Formula, Space group, Case, Functional, Remark, Result
cubic Ca2SbSe7Y6, "Fm-3m, no. 225", "wavelength: 555, thickness: 200", "PBEsol, for the best-conducting or the mean polarisation", above a zero of ε1 at 1.84 eV that is too damped to count, energy of the lowest plasmon for the best-conducting or the mean polarisation 14.77 eV
Ti16O31, Cm, -, r2SCAN+U, -, density 4.12 g/cm³; energy above competing phases 46 meV/atom